Formula, Space group, Functional, Calculated band gap [eV]
Ni3Tl2SeS, "R3m, No. 160", BEEF-vdW, 0.00